Computed values

We ran r2SCAN on Zr2CrMnCo2 (space group Cmcm) (remark: doubtful: it relaxed to a cell whose proportions differ from the given one's by over 8%) and found that its formation energy from the elements is -0.13 eV per atom.

We ran HSE06 on Pb₄Zn₂N₂AsP (space group Pm) and found that its formation energy from the elements is 0.20 eV per atom.